formula, system, theory, remark, sphere-projected s population difference for the same atom (defective minus defect-free)
"In-Ga-Zn oxide (amorphous, 3:2:1 metal atomic ratio)", "In atom (with a share of the trapped electrons; neighbours O at 2.16, 2.17, 2.21, 2.22 and 2.28 Å; nearest metal In at 2.92 Å; 4.47 Å from the defect) at interstitial H (charge -1; as a hydroxyl; nearest metals Ga at 2.3 Å, Ga at 2.5 Å, In at 2.6 Å, In at 3.1 Å and In at 3.2 Å)", r²SCAN, "a learned potential made the glass; metals trap two of the electrons, and in HSE06 such forms are almost never as stable as charge +1; includes a lasting rearrangement of the glass", 0.06
"In-Ga-Zn oxide (amorphous, 5:1:6 metal atomic ratio)", "In atom (with a share of the trapped electrons; neighbours O at 2.25, 2.26, 2.34, 2.34 and 2.43 Å; nearest metal Zn at 2.97 Å; 2.41 Å from the defect) at interstitial H (charge -1; as a hydroxyl; nearest metals Zn at 2.4 Å, In at 2.4 Å, Zn at 2.4 Å, In at 2.5 Å and Zn at 2.9 Å)", r²SCAN, "a learned potential made the glass; the structure isn't a minimum in HSE06; it may ionize in a larger cell; metals trap two of the electrons, and in HSE06 such forms are almost never as stable as charge +1", 0.19
amorphous ternary oxide containing indium and gallium in a mole ratio of 1 to 5, "Ga atom (with a share of the trapped electrons; neighbours O at 1.93, 1.96 and 2.00 Å; nearest metal Ga at 2.62 Å; 1.3 Å from the defect) at an O vacancy (charge 0; the missing O was bonded to 1 In and 2 Ga; nearest metals Ga at 1.3 Å, Ga at 1.4 Å, In at 2.6 Å, Ga at 3.3 Å and In at 3.7 Å)", r²SCAN, a learned potential made the glass, 0.07
amorphous In-Ga-Zn oxide (In:Ga:Zn = 2:1:1), "In atom (with a share of the trapped electrons; neighbours O at 2.12, 2.15, 2.18 and 2.29 Å; nearest metal Ga at 2.66 Å; 1.68 Å from the defect) at an O vacancy with one H 3.4 Å away (charge -1; as H on metal; the missing O was bonded to 3 In and 1 Zn; the metals nearest to the vacant site are Ga at 1.6 Å, In at 1.7 Å, In at 2.4 Å, Zn at 3.0 Å and In at 3.6 Å)", r²SCAN, "a learned potential made the glass; metals trap two of the electrons, and in HSE06 such forms are almost never as stable as charge +1", 0.10
amorphous ternary oxide containing indium and zinc in a mole ratio of 1 to 5, "Zn atom (with a share of the trapped electrons; neighbours O at 1.90, 2.10 and 2.14 Å; nearest metal Zn at 2.44 Å; 2.01 Å from the defect) at an O vacancy (charge 0; the missing O was bonded to 1 In and 3 Zn; nearest metals Zn at 1.5 Å, Zn at 2.0 Å, Zn at 2.4 Å, In at 2.5 Å and Zn at 3.1 Å)", r²SCAN, a learned potential made the glass, 0.07
"In-Ga-Zn oxide (amorphous, 1:4:1 metal atomic ratio)", "Ga atom (with a share of the trapped electrons; neighbours O at 1.93, 1.97, 2.05 and 2.09 Å; nearest metal Ga at 2.54 Å; 1.73 Å from the defect) at an O vacancy (charge 0; the missing O was bonded to 2 Ga; nearest metals Ga at 1.7 Å, Ga at 1.7 Å, Zn at 2.7 Å, Ga at 2.9 Å and Zn at 3.1 Å)", r²SCAN, a learned potential made the glass, 0.09
InGaZnO4 in the amorphous state, "In atom (with a share of the trapped electrons; neighbours O at 2.10, 2.21, 2.34 and 2.41 Å; nearest metal In at 2.98 Å; 2.09 Å from the defect) at an O vacancy with one H 4.1 Å away (charge -1; as H on metal; the missing O was bonded to 2 Ga and 1 Zn; the metals nearest to the vacant site are In at 2.0 Å, In at 2.1 Å, In at 2.4 Å, Ga at 2.8 Å and Ga at 3.5 Å)", r²SCAN, "a learned potential made the glass; it may ionize in a larger cell; metals trap two of the electrons, and in HSE06 such forms are almost never as stable as charge +1", 0.18
amorphous ternary oxide containing gallium and zinc in a mole ratio of 2 to 1, "Ga atom (with a share of the trapped electrons; neighbours O at 1.86, 1.88 and 2.03 Å; nearest metal Ga at 2.72 Å; 1.51 Å from the defect) at an O vacancy (charge 0; the missing O was bonded to 2 Ga and 1 Zn; nearest metals Ga at 1.5 Å, Ga at 1.7 Å, Zn at 2.6 Å, Zn at 3.2 Å and Ga at 3.6 Å)", r²SCAN, a learned potential made the glass, 0.08
amorphous In-Ga oxide (In:Ga = 3:1), "In atom (with a share of the trapped electrons; neighbours O at 2.13, 2.14 and 2.24 Å; nearest metal In at 2.78 Å; 1.3 Å from the defect) at an O vacancy with one H 2.3 Å away (charge -1; as H on metal; the missing O was bonded to 3 In; the metals nearest to the vacant site are In at 1.3 Å, In at 2.0 Å, In at 2.5 Å, In at 3.7 Å and In at 3.8 Å)", r²SCAN, "a learned potential made the glass; the structure isn't a minimum in HSE06; it may ionize in a larger cell; metals trap two of the electrons, and in HSE06 such forms are almost never as stable as charge +1", 0.16
amorphous ternary oxide containing gallium and zinc in a mole ratio of 1 to 2, "Zn atom (with a share of the trapped electrons; neighbours O at 1.88 and 1.99 Å; nearest metal Zn at 2.40 Å; 1.77 Å from the defect) at an O vacancy holding one H (charge -1; as H on metal; the missing O was bonded to 1 Ga and 3 Zn; nearest metals Zn at 1.8 Å, Zn at 1.9 Å, Zn at 1.9 Å, Ga at 2.3 Å and Zn at 3.2 Å)", r²SCAN, "a learned potential made the glass; metals trap two of the electrons, and in HSE06 such forms are almost never as stable as charge +1", 0.07
"In-Ga-Zn oxide (amorphous, 2:3:1 metal atomic ratio)", "Ga atom (with a share of the trapped electrons; neighbours O at 1.86, 1.90 and 1.93 Å; nearest metal In at 2.69 Å; 4.2 Å from the defect) at an O vacancy holding one H (charge -1; as H on metal; the missing O was bonded to 1 In, 1 Ga and 2 Zn; nearest metals Zn at 1.8 Å, Zn at 1.9 Å, Ga at 2.1 Å, In at 2.4 Å and In at 3.4 Å)", r²SCAN, "a learned potential made the glass; metals trap two of the electrons, and in HSE06 such forms are almost never as stable as charge +1", 0.11
"In-Ga-Zn oxide (amorphous, 5:1:3 metal atomic ratio)", "In atom (with a share of the trapped electrons; neighbours O at 2.12, 2.14 and 2.16 Å; nearest metal Zn at 2.54 Å; 2.86 Å from the defect) at interstitial H (charge -1; as a hydroxyl; nearest metals Zn at 2.3 Å, In at 2.6 Å, Ga at 2.8 Å, In at 2.9 Å and Zn at 3.0 Å)", r²SCAN, "a learned potential made the glass; it may ionize in a larger cell; metals trap two of the electrons, and in HSE06 such forms are almost never as stable as charge +1", 0.17